Calculated properties

Calculations on interstitial P in IrO2 (space group P42/mnm) (under 1 bar of P2, if no compound forms) with r²SCAN (remark: not checked against measurements) yield a log10 of the equilibrium concentration of dissolved P in atoms per host atom at 100 °C of -15.9, a log10 of the equilibrium concentration of dissolved P in atoms per host atom at 400 °C of -11.2 and a log10 of the equilibrium concentration of dissolved P in atoms per host atom at 800 °C of -9.0. With r2SCAN+rVV10 on rescaled r2SCAN geometries, we obtain for phosphorus in an interstitial position (P_i) in CoSi2 (space group Fm-3m) (P pushes one Co aside and takes its lattice position, PH3/H2 atmosphere at 1 bar of each gas, barring compound formation) (remark: not checked against measurements) a log10 of the equilibrium concentration of dissolved P in atoms per host atom at 100 °C of -11.2, a log10 of the equilibrium concentration of dissolved P in atoms per host atom at 400 °C of -5.7 and a log10 of the equilibrium concentration of dissolved P in atoms per host atom at 800 °C of -3.0. With r2SCAN+rVV10 on rescaled r2SCAN geometries, we obtain for interstitial P in AuAl2 (space group Fm-3m) (P takes a site of Au and pushes that atom out, under 1 bar each of PH3 and H2, if no compound forms) (remark: not checked against measurements; the lowest interstitial has a host atom off its site, which may take a high barrier to reach; in the undisturbed crystal it would dissolve less, bind to vacancies more strongly and perhaps move faster) a log10 of the equilibrium concentration of dissolved P in atoms per host atom at 100 °C of -17.6, a log10 of the equilibrium concentration of dissolved P in atoms per host atom at 400 °C of -9.0 and a log10 of the equilibrium concentration of dissolved P in atoms per host atom at 800 °C of -4.9. Calculations on phosphorus in an interstitial position (P_i) in TiSi2 (space group Fddd) (P on the Si site with the host atom pushed off it, p(P2) = 1 bar, assuming no compound formation) with r2SCAN+rVV10 on rescaled r2SCAN geometries (remark: not checked against measurements; the lowest interstitial has a host atom off its site, which may take a high barrier to reach; in the undisturbed crystal it would dissolve less, bind to vacancies more strongly and perhaps move faster) yield a log10 of the equilibrium concentration of dissolved P in atoms per host atom at 100 °C of -16.4, a log10 of the equilibrium concentration of dissolved P in atoms per host atom at 400 °C of -10.8 and a log10 of the equilibrium concentration of dissolved P in atoms per host atom at 800 °C of -8.2.